Relaxed structures from a DFT study of these cases:
- C on O's site with added H near the interface of amorphous HfO2 on amorphous In3GaZn2O8
- C on O's site near the interface of amorphous HfO2 on amorphous In3GaZn2O8

They can include metastable forms and reference structures, such as a clean host or a free molecule. Learned potentials proposed many of the starting structures, and made any amorphous part.

A periodic cell (CGa10Hf40In30O159Zn20, charge -2), relaxed in HSE06:
260
Lattice="11 0 0 0 11 0 0 0 26.6804" pbc="T T T"
In 1.642 9.257 0.224
O 4.294 5.76 0.303
O 4.956 0.079 0.528
Ga 0.769 4.092 0.748
O 3.402 8.288 0.659
In 9.585 1.823 0.941
O 10.453 5.409 0.914
Zn 5.011 1.929 1.104
O 0.359 7.796 1.089
O 6.986 5.335 1.419
Zn 6.861 7.424 1.431
O 7.389 9.692 1.428
O 8.812 7.376 1.534
In 9.532 9.426 1.773
O 0.607 10.242 1.841
In 1.829 0.965 1.901
O 0.523 2.597 1.888
In 4.787 9.515 1.892
O 1.882 5.076 1.958
In 3.605 6.529 2.073
Zn 7.155 0.445 2.248
O 3.482 2.184 2.389
Zn 5.904 4.155 2.434
In 8.844 5.297 2.351
Ga 0.677 6.475 2.38
O 9.159 0.437 2.484
O 6.381 2.308 2.529
O 5.309 7.638 2.725
O 9.097 3.234 2.781
O 3.032 10.42 2.838
O 2.063 7.396 3.207
Zn 2.967 3.835 3.272
O 4.556 5.041 3.413
O 5.7 10.718 3.474
O 10.436 6.014 3.643
In 1.433 9.281 3.623
Zn 4.147 0.845 3.765
O 10.169 9.129 3.864
Zn 7.692 2.457 4.02
In 10.912 3.388 4.005
O 7.84 5.631 4.241
O 0.519 1.319 4.283
In 9.831 0.13 4.559
In 5.719 6.586 4.639
O 1.775 4.013 4.735
In 9.167 7.41 4.683
O 7.213 8.132 4.754
O 7.911 0.712 4.974
In 6.553 9.961 5.255
O 3.311 1.319 5.373
O 3.768 6.873 5.558
O 1.754 9.284 5.642
O 9.742 3.749 5.655
O 7.026 3.108 5.754
Ga 8.038 4.683 5.891
In 1.393 1.268 6.218
In 2.525 5.256 6.235
O 4.625 9.718 6.183
O 6.304 5.586 6.36
Ga 3.266 8.438 6.362
O 10.598 0.046 6.552
O 9.835 7.932 6.554
Ga 4.067 0.389 6.761
Zn 5.462 3.623 6.869
Zn 0.302 9.149 6.942
In 7.464 1.379 7.09
O 7.374 10.27 7.126
O 5.375 1.538 7.287
O 0.941 5.667 7.427
O 3.829 4.337 7.484
O 8.767 5.338 7.5
O 1.009 2.583 7.719
In 10.554 4.049 7.671
O 2.583 0.314 7.836
Ga 9.174 7.055 7.993
O 9.002 2.258 8.127
O 2.722 8.111 8.06
Zn 6.369 6.079 8.201
In 10.105 0.475 8.58
O 6.307 4.074 8.772
O 7.552 7.589 8.756
O 0.356 9.645 8.848
Zn 1.512 6.736 8.985
In 6.884 9.643 9.032
Zn 5.11 1.145 9.28
O 6.96 0.79 9.414
Zn 1.938 1.963 9.384
O 10.436 7.098 9.37
In 2.502 9.777 9.376
O 4.704 10.15 9.546
In 4.305 4.435 9.552
In 8.009 3.502 9.811
O 10.157 4.328 9.758
O 5.275 6.44 9.84
O 8.95 10.15 9.828
O 3.866 2.423 9.851
O 0.203 1.19 10.101
O 2.679 5.579 10.245
Ga 10.299 8.864 10.255
O 1.838 8.052 10.626
Ga 9.839 5.907 10.826
O 2.632 0.202 10.936
O 8.054 5.35 11.132
In 7.013 7.105 11.057
In 3.782 7.221 11.097
O 6.514 9.122 11.106
In 7.944 0.553 11.267
O 1.668 2.906 11.336
In 10.591 2.76 11.413
O 9.116 7.732 11.354
Ga 4.941 10.096 11.494
C 8.505 2.527 11.644
Zn 0.896 0.259 11.75
In 3.615 1.897 11.938
O 10.95 9.549 11.945
O 5.509 0.777 12.149
O 4.098 4.039 12.103
In 2.035 4.763 12.11
O 0.002 5.484 12.2
O 3.677 8.979 12.227
O 5.415 6.74 12.558
In 1.513 8.347 12.77
Zn 8.161 3.92 12.938
O 0.033 1.304 13.138
O 8.088 10.545 13.086
Ga 5.051 5.072 13.249
In 9.227 8.776 13.152
O 2.549 6.532 13.301
O 2.828 1.058 13.691
O 6.492 4.156 13.84
O 10.821 7.629 13.945
O 5.362 9.896 13.927
O 1.254 3.955 13.991
Zn 5.908 8.048 14.006
O 7.769 7.672 14.062
Hf 6.505 0.396 14.26
Hf 0.058 5.657 14.336
O 9.263 4.674 14.413
Zn 3.486 10.323 14.353
Zn 9.897 0.714 14.633
Hf 1.28 2.043 14.64
O 2.289 8.769 14.788
O 4.386 5.27 15.001
O 5.306 1.935 15.115
Hf 3.216 6.961 15.344
O 8.231 0.39 15.412
O 0.617 -0.001 15.468
Zn 8.312 6.673 15.54
O 10.483 2.437 15.603
Hf 5.896 3.894 15.765
O 4.96 7.96 15.754
O 1.556 5.926 15.864
O 2.525 2.353 16.254
O 10.066 5.974 16.268
O 6.025 10.827 16.312
O 7.582 2.793 16.358
Hf 9.339 3.876 16.382
O 7.009 5.439 16.417
O 3.284 10.665 16.403
Hf 1.466 9.739 16.661
Hf 4.435 1.236 16.841
O 7.702 7.94 17.078
Hf 7.884 0.894 17.308
Hf 5.902 8.957 17.285
O 4.729 3.422 17.374
O 2.602 7.787 17.361
O 10.901 8.282 17.367
O 0.193 4.095 17.59
Hf 0.657 6.38 17.636
O 9.596 10.671 17.673
Hf 2.065 3.281 17.923
O 8.706 4.628 18.203
O 6.028 1.314 18.344
O 9.301 2.035 18.306
Hf 9.138 8.804 18.324
Hf 7.145 6 18.365
O 5.381 7.329 18.446
O 1.444 10.614 18.532
O 7.34 10.049 18.55
O 3.437 1.873 18.702
O 2.228 5.168 18.727
O 4.69 9.788 18.797
O 0.942 2.095 19.097
Hf 3.567 8.063 19.209
Hf 10.569 0.519 19.273
Hf 5.263 2.99 19.442
Hf 10.103 3.65 19.423
O 6.132 4.748 19.42
O 10.721 5.86 19.52
O 8.408 7.18 19.492
O 1.515 7.717 19.796
O 10.174 9.423 19.946
Hf 2.651 0.572 20.086
Hf 6.254 10.977 20.159
O 6.83 2.277 20.547
Hf 1.56 5.771 20.625
O 3.713 6.615 20.618
O 9.948 1.929 20.73
O 8.762 4.464 20.74
O 4.594 1.059 20.777
O 3.001 9.598 20.779
O 0.791 0.12 21.018
O 0.558 3.989 21.017
O 4.33 3.718 21.137
Hf 9.325 6.338 21.147
O 7.982 10.876 21.087
Hf 0.757 9.045 21.235
O 2.363 1.933 21.65
O 5.85 9.588 21.683
O 0.124 6.972 21.907
Hf 7.481 3.477 21.965
Hf 0.418 2.142 22.057
O 8.042 7.612 22.076
Hf 4.417 5.533 22.199
O 6.428 5.2 22.392
O 2.298 5.67 22.51
Hf 7.985 9.572 22.535
Hf 4.044 9.224 22.64
Hf 4.136 2.203 22.662
O 10.105 9.393 22.748
O 2.006 8.583 22.856
O 8.876 5.39 23.059
O 4.035 0.143 23.176
O 6.168 2.36 23.239
O 8.814 2.662 23.295
O 4.815 7.364 23.251
O 4.046 4.099 23.62
O 0.583 0.677 23.697
O 0.38 3.25 23.795
Hf 7.266 6.605 23.782
Hf 1.349 6.892 23.798
O 8.502 10.918 24.183
O 7.214 8.624 24.284
O 3.181 1.948 24.613
Hf 9.675 4.244 24.551
Hf 10.413 10.245 24.584
Hf 7.487 1.728 24.679
O 3.821 9.237 24.816
O 6.071 0.222 24.934
O 10.938 5.922 24.908
O 5.769 5.841 25.007
O 2.801 6.315 25.023
O 0.535 8.528 25.2
Hf 4.064 0.185 25.274
Hf 1.093 1.913 25.254
O 8.008 3.522 25.509
O 8.42 6.223 25.456
Hf 3.785 4.319 25.582
Hf 4.481 7.391 25.562
Hf 7.25 9.89 26.026
O 10.746 0.588 26.126
O 10.544 3.139 26.194
O 9.25 9.161 26.167
O 2.091 3.535 26.28
Zn 6.717 4.703 26.302
Hf 10.001 7.136 26.331
O 5.24 3.201 26.376
O 2.291 0.31 26.466
O 7.896 0.971 26.618
O 5.971 8.343 26.594

A periodic cell (CGa10Hf40In30O159Zn20, charge +5, net moment 1 μB), relaxed in HSE06:
260
Lattice="11 0 0 0 11 0 0 0 26.6804" pbc="T T T"
O 4.389 5.755 0.342
In 1.751 9.251 0.316
O 5.084 0.001 0.556
Ga 0.844 4.076 0.726
O 3.508 8.276 0.739
O 10.485 5.401 0.834
In 9.674 1.804 0.957
Zn 5.069 1.863 1.132
O 0.368 7.773 1.162
O 7.067 5.341 1.401
O 7.487 9.666 1.471
Zn 6.958 7.459 1.563
In 9.691 9.373 1.821
O 0.6 2.617 1.889
O 1.963 5.068 1.928
O 0.762 10.195 1.931
In 4.843 9.538 2.02
In 1.877 0.962 2.091
In 3.691 6.525 2.109
O 8.828 7.424 2.198
Zn 7.25 0.387 2.339
In 8.911 5.22 2.324
Zn 5.957 4.158 2.422
Ga 0.763 6.437 2.427
O 9.282 0.386 2.458
O 3.581 2.137 2.48
O 6.444 2.285 2.514
O 9.178 3.176 2.769
O 5.372 7.649 2.807
O 3.148 10.422 3.021
Zn 3.042 3.824 3.247
O 2.14 7.315 3.321
O 4.622 5.051 3.474
O 10.578 5.743 3.637
O 5.807 10.693 3.609
In 1.599 9.223 3.762
Zn 4.28 0.877 3.902
Zn 7.753 2.452 3.947
In 0.009 3.476 3.965
O 10.387 9.156 3.986
O 0.76 1.341 4.218
O 7.901 5.58 4.244
In 9.17 7.404 4.436
In 10.012 0.205 4.459
In 5.784 6.588 4.677
O 1.898 3.934 4.785
O 8.055 0.687 4.902
O 7.252 8.076 4.986
In 6.66 9.938 5.382
O 3.601 1.314 5.62
O 7.075 3.091 5.693
O 9.8 3.643 5.679
Ga 8.101 4.648 5.844
O 3.91 6.986 5.834
O 1.936 9.348 5.835
In 2.677 5.308 6.1
In 1.613 1.214 6.159
O 6.362 5.507 6.38
O 9.979 7.707 6.361
O 10.735 0.147 6.481
O 4.85 9.746 6.627
Ga 3.41 8.556 6.652
Zn 0.161 9.185 6.673
Zn 5.489 3.594 6.849
In 7.741 1.436 6.864
Ga 4.346 0.481 7.091
O 7.638 10.375 7.202
O 1.063 5.614 7.346
In 10.738 4.027 7.531
O 3.762 4.222 7.47
O 5.722 1.568 7.551
O 8.835 5.192 7.583
O 0.89 2.332 7.832
Ga 9.296 6.994 7.844
O 2.804 0.431 8.095
Zn 6.391 6.28 8.071
O 9.026 2.168 8.299
O 2.906 8.251 8.487
In 10.479 0.651 8.571
O 7.749 7.604 8.627
O 0.24 9.584 8.615
O 6.218 3.946 8.74
Zn 1.503 6.764 8.79
In 7.238 9.602 9.033
Zn 2.197 2.124 9.286
In 8.172 3.896 9.329
O 10.523 7.082 9.317
Zn 5.825 1.997 9.53
In 4.246 4.577 9.473
In 2.127 10.046 9.533
O 5.425 6.326 9.732
O 10.207 4.332 9.786
O 3.997 2.517 9.997
O 9.121 10.414 9.955
O 6.345 0.194 10.096
Ga 10.319 8.893 10.139
O 0.913 0.751 10.237
O 2.726 6.085 10.209
In 4.08 7.778 10.386
O 6.069 8.778 10.704
O 7.457 2.618 10.812
Ga 9.824 6.09 10.8
O 8.084 5.369 11.034
O 3.623 9.755 10.995
O 1.778 3.218 11.11
O 0.891 9.012 11.177
In 8.095 0.731 11.3
In 6.917 7.016 11.316
O 9.121 7.88 11.293
In 10.809 3.347 11.519
Ga 5.32 10.409 11.556
In 2.135 5.154 11.972
Zn 0.603 0.236 12.083
In 3.551 2.206 12.069
O 0.023 5.551 12.101
O 4.007 4.255 12.187
O 9.928 1.56 12.33
O 5.309 1.15 12.39
Zn 7.426 3.788 12.351
O 4.975 6.957 12.447
O 7.463 10.335 12.711
O 9.32 3.594 13.04
In 0.967 8.415 13.146
In 8.877 8.808 13.174
O 2.159 1.014 13.336
Ga 4.885 5.349 13.324
O 10.559 10.079 13.324
O 7.95 1.879 13.444
C 9.245 2.283 13.413
O 2.095 6.584 13.557
O 5.016 10.018 13.575
O 7.389 7.466 13.671
O 1.093 3.83 13.778
O 6.404 4.457 13.779
Zn 5.608 8.223 13.854
O 10.349 7.432 14.012
Hf 6.446 0.508 14.21
Hf 0.103 5.588 14.33
Zn 3.254 10.512 14.268
O 9.924 2.074 14.598
O 2.145 8.861 14.815
Hf 1.158 2.149 14.891
O 5.167 1.948 15.043
Zn 9.945 10.989 14.955
O 4.189 5.308 15.065
O 9.437 5.18 15.305
Zn 7.937 6.498 15.266
Hf 3.038 7.003 15.431
O 8.138 10.918 15.382
O 4.832 7.988 15.622
O 0.644 0.273 15.737
Hf 5.733 3.859 15.708
O 1.263 6.026 16.018
O 2.714 2.35 16.056
O 7.45 2.567 16.226
O 5.926 10.806 16.195
O 3.224 10.723 16.263
O 6.861 5.326 16.437
O 0.331 3.278 16.55
Hf 9.228 3.518 16.454
Hf 1.531 9.81 16.77
Hf 4.45 1.196 16.86
O 7.71 7.844 16.893
Hf 5.855 8.864 17.139
Hf 7.769 0.709 17.246
O 10.854 8.288 17.33
O 4.75 3.339 17.366
O 2.612 7.864 17.351
O 9.526 10.645 17.663
Hf 2.047 3.19 17.779
Hf 0.932 6.705 17.943
O 8.948 4.665 18.002
O 9.288 2.054 18.086
Hf 7.141 5.983 18.326
Hf 9.062 8.741 18.291
O 6.016 1.198 18.362
O 5.461 7.335 18.424
O 4.593 9.803 18.502
O 7.271 9.919 18.453
O 1.377 10.701 18.543
O 3.344 1.805 18.627
O 2.08 4.993 18.639
O 0.812 2.234 19.015
Hf 10.532 0.53 19.222
O 6.135 4.722 19.308
O 8.448 7.133 19.439
Hf 5.314 2.949 19.488
Hf 10.053 3.616 19.503
O 10.787 5.784 19.455
Hf 3.805 8.1 19.508
O 1.63 7.624 19.717
O 10.127 9.412 19.916
Hf 5.953 10.654 20.018
Hf 2.57 0.645 20.155
O 6.894 2.399 20.53
O 8.686 4.486 20.626
O 3.689 6.397 20.6
O 4.566 0.978 20.712
O 9.838 1.893 20.652
Hf 1.593 5.636 20.7
O 2.763 9.673 20.747
O 5.117 8.969 20.921
O 0.664 0.169 20.999
O 0.45 3.941 21.079
O 4.362 3.638 21.158
Hf 9.362 6.299 21.156
Hf 0.741 9.05 21.219
O 7.413 10.552 21.31
O 2.321 1.91 21.732
O 0.203 6.927 21.805
Hf 7.543 3.451 22.032
Hf 0.316 2.062 22.145
O 8.128 7.564 22.082
Hf 4.475 5.454 22.27
O 6.481 5.176 22.398
O 2.323 5.563 22.554
Hf 4.202 2.127 22.698
Hf 3.952 9.127 22.667
Hf 8.263 9.481 22.666
O 2.018 8.537 22.822
O 10.29 9.351 22.772
O 8.935 5.287 23.017
O 4.255 0.029 23.135
O 6.261 2.313 23.242
O 9.011 2.549 23.235
O 4.806 7.332 23.244
O 0.648 0.622 23.734
O 4.12 4.016 23.659
O 0.515 3.19 23.823
Hf 7.347 6.548 23.819
Hf 1.477 6.837 23.837
O 7.312 8.6 24.241
O 8.685 10.853 24.236
Hf 9.801 4.148 24.525
O 3.273 1.808 24.588
Hf 7.603 1.642 24.677
Hf 10.565 10.203 24.713
O 0.029 5.867 24.829
O 3.835 9.174 24.852
O 6.197 0.158 24.956
O 5.84 5.807 25.004
O 2.892 6.276 25.06
Hf 4.183 0.098 25.308
Hf 1.242 1.841 25.304
O 0.661 8.446 25.252
O 8.059 3.507 25.382
O 8.537 6.255 25.455
Hf 3.883 4.31 25.633
Hf 4.58 7.371 25.639
Hf 7.354 9.851 26.099
O 10.889 0.506 26.199
O 10.622 3.081 26.183
O 9.345 9.053 26.241
O 2.183 3.498 26.273
Zn 6.801 4.64 26.309
Hf 10.191 7.063 26.251
O 5.304 3.181 26.44
O 2.42 0.274 26.506
O 8.02 0.949 26.601
O 6.134 8.255 26.591

A periodic cell (CGa10Hf40In30O159Zn20, charge +5, net moment 1 μB), relaxed in HSE06:
260
Lattice="11 0 0 0 11 0 0 0 26.6804" pbc="T T T"
O 6.121 8.371 0.007
In 1.743 9.23 0.263
O 4.411 5.781 0.368
O 5.068 0.05 0.578
Ga 0.845 4.049 0.743
O 3.492 8.273 0.749
In 9.681 1.763 0.926
O 10.52 5.369 0.909
Zn 4.992 1.921 1.099
O 0.41 7.773 1.154
O 7.055 5.258 1.43
Zn 6.902 7.272 1.46
O 7.471 9.668 1.452
O 8.852 7.339 1.647
In 9.75 9.303 1.775
O 0.602 2.57 1.911
O 1.962 5.058 1.945
O 0.744 10.193 1.921
In 1.913 0.928 1.957
In 4.809 9.519 1.976
Zn 7.142 0.497 2.145
In 3.662 6.527 2.121
In 8.922 5.2 2.334
O 9.157 0.276 2.394
Ga 0.751 6.426 2.418
O 3.55 2.148 2.462
O 6.396 2.311 2.501
Zn 5.893 4.162 2.457
O 9.182 3.133 2.771
O 5.391 7.63 2.778
O 3.127 10.41 2.991
Zn 3.005 3.819 3.247
O 2.119 7.317 3.336
O 4.582 5.059 3.505
O 5.798 10.709 3.513
O 10.517 5.879 3.649
In 1.57 9.229 3.734
Zn 4.245 0.863 3.859
Zn 7.724 2.441 3.92
O 10.315 9.086 3.913
In 10.997 3.337 3.989
O 7.924 5.609 4.23
O 0.667 1.249 4.273
In 9.929 0.117 4.451
In 9.232 7.362 4.573
O 1.835 3.971 4.746
In 5.77 6.62 4.666
O 8.009 0.688 4.87
O 7.301 8.104 4.863
In 6.636 9.94 5.29
O 3.508 1.318 5.545
O 7.045 3.103 5.64
O 9.793 3.628 5.67
Ga 8.086 4.641 5.83
O 3.842 7.004 5.774
O 1.871 9.425 5.82
In 2.628 5.312 6.079
In 1.546 0.99 6.202
O 6.347 5.535 6.329
O 10.575 0.088 6.51
O 10.034 7.748 6.451
O 4.795 9.747 6.471
Ga 3.36 8.564 6.617
In 7.679 1.431 6.824
Zn 5.459 3.638 6.804
Zn 0.173 9.224 6.838
Ga 4.329 0.482 6.965
O 7.474 10.377 7.162
O 3.745 4.27 7.448
O 1.038 5.546 7.373
O 5.658 1.601 7.47
O 8.828 5.186 7.534
In 10.693 3.958 7.568
O 0.81 2.196 7.887
Ga 9.297 6.952 7.872
O 2.809 0.351 7.98
Zn 6.401 6.138 8.121
O 8.931 2.217 8.229
O 2.891 8.211 8.43
O 7.704 7.543 8.518
In 10.33 0.685 8.628
O 6.233 4.022 8.643
O 0.366 9.791 8.744
Zn 1.546 6.7 8.8
In 7.156 9.483 8.984
Zn 2.226 2.077 9.21
O 10.556 7.127 9.305
Zn 5.774 1.891 9.431
In 8.129 3.909 9.393
In 4.224 4.572 9.478
In 2.343 9.985 9.563
O 10.195 4.341 9.72
O 5.431 6.256 9.796
O 8.999 10.19 9.759
O 4.01 2.551 9.897
O 6.306 0.105 10.06
Ga 10.337 8.89 10.136
O 2.705 6.068 10.267
In 4.15 7.637 10.574
O 2.037 0.709 10.669
O 7.285 2.506 10.685
O 10.25 1.237 10.764
Ga 9.855 6.087 10.793
O 6.216 8.676 10.798
O 8.142 5.392 10.938
O 1.632 3.25 11.052
O 3.787 9.577 11.06
In 8.241 0.702 11.152
O 0.889 9.088 11.207
O 9.194 7.886 11.342
In 10.639 3.215 11.476
In 7.002 6.931 11.496
Ga 5.488 10.327 11.603
Zn 0.608 0.176 11.85
In 3.311 2.012 11.877
In 2.038 5.057 12.021
O 3.944 4.137 12.119
O 10.941 5.497 12.141
Zn 6.397 2.942 12.308
O 5.307 1.249 12.418
O 5.016 6.87 12.524
O 7.435 10.498 12.659
C 9.152 3.087 13.116
O 8.314 2.117 13.156
In 0.953 8.507 13.182
In 8.887 8.934 13.162
O 10.464 10.316 13.222
Ga 4.789 5.219 13.306
O 2.24 0.99 13.433
O 2.038 6.593 13.517
O 5.052 10.016 13.592
O 6.272 4.218 13.672
O 7.433 7.547 13.695
O 1.116 3.856 13.899
Zn 5.602 8.173 13.927
O 9.173 4.007 13.961
O 10.344 7.544 14.012
Hf 6.357 0.482 14.291
Hf 0.041 5.623 14.324
Zn 3.262 10.505 14.352
O 2.204 8.841 14.792
Zn 9.945 0.303 14.945
Hf 1.258 2.082 14.872
O 5.102 1.927 15.092
O 4.193 5.304 15.052
O 8.121 0.085 15.305
O 10.362 2.242 15.449
Zn 8.056 6.664 15.361
Hf 3.029 6.982 15.419
O 0.716 0.074 15.609
Hf 5.773 3.863 15.716
O 4.819 8.013 15.657
O 9.653 5.582 15.768
O 1.327 5.982 15.969
O 7.453 2.626 16.208
O 5.902 10.808 16.214
O 2.522 2.494 16.276
O 6.862 5.396 16.348
O 3.2 10.764 16.321
Hf 9.226 3.672 16.423
Hf 1.499 9.741 16.803
Hf 4.417 1.227 16.939
O 7.667 7.914 16.909
Hf 5.816 8.895 17.192
Hf 7.795 0.779 17.26
O 2.562 7.816 17.346
O 4.807 3.353 17.372
O 10.838 8.231 17.37
O 0.119 3.99 17.538
O 9.521 10.633 17.631
Hf 0.845 6.542 17.887
Hf 1.983 3.303 18.015
O 8.625 4.573 18.134
O 9.242 2.03 18.152
Hf 7.086 5.958 18.322
Hf 9.053 8.744 18.291
O 6.016 1.227 18.37
O 5.37 7.367 18.428
O 4.542 9.863 18.537
O 7.255 9.961 18.474
O 1.342 10.635 18.57
O 3.387 1.885 18.714
O 2.228 5.132 18.796
O 0.89 2.078 19.156
Hf 10.486 0.511 19.255
Hf 10.031 3.632 19.411
O 6.017 4.807 19.388
O 8.37 7.139 19.432
Hf 5.291 2.987 19.498
O 10.716 5.837 19.505
Hf 3.721 8.117 19.484
O 1.55 7.645 19.719
O 10.059 9.423 19.95
Hf 5.933 10.682 20.036
Hf 2.526 0.653 20.141
O 6.861 2.419 20.543
O 9.819 1.912 20.669
O 8.714 4.494 20.686
Hf 1.551 5.71 20.743
O 3.645 6.527 20.72
O 4.547 0.995 20.75
O 2.735 9.671 20.769
O 5.099 9.003 20.931
O 0.634 0.151 21.031
O 0.487 3.95 21.026
Hf 9.323 6.321 21.123
O 4.322 3.662 21.187
Hf 0.724 9.045 21.204
O 7.396 10.6 21.34
O 2.311 1.9 21.746
O 0.148 6.946 21.875
Hf 7.536 3.474 22.013
Hf 0.311 2.102 22.086
O 8.073 7.581 22.088
Hf 4.437 5.461 22.28
O 6.447 5.18 22.426
O 2.287 5.585 22.612
Hf 3.925 9.121 22.639
Hf 4.176 2.125 22.684
Hf 8.233 9.491 22.654
O 1.981 8.542 22.844
O 10.245 9.369 22.787
O 4.235 0.015 23.149
O 8.904 5.317 23.056
O 6.234 2.339 23.268
O 8.945 2.569 23.271
O 4.81 7.351 23.304
O 0.615 0.646 23.725
O 4.087 4.027 23.686
O 0.463 3.216 23.811
Hf 7.313 6.547 23.798
Hf 1.403 6.856 23.868
O 7.28 8.611 24.265
O 8.635 10.86 24.271
Hf 9.768 4.178 24.541
O 3.228 1.796 24.576
Hf 7.563 1.689 24.662
Hf 10.554 10.213 24.683
O 6.168 0.178 24.947
O 10.983 5.878 24.918
O 3.797 9.189 24.889
O 5.821 5.831 25.042
O 2.872 6.331 25.106
Hf 4.161 0.112 25.295
Hf 1.205 1.875 25.256
O 0.623 8.473 25.261
O 8.074 3.477 25.473
O 8.466 6.228 25.477
Hf 3.86 4.351 25.637
Hf 4.554 7.392 25.623
Hf 7.37 9.88 25.989
O 10.876 0.53 26.195
O 10.622 3.09 26.201
O 9.341 9.111 26.23
O 2.187 3.492 26.286
Zn 6.784 4.633 26.302
O 5.283 3.194 26.403
Hf 10.065 7.062 26.353
O 2.408 0.275 26.532
O 7.955 0.92 26.66
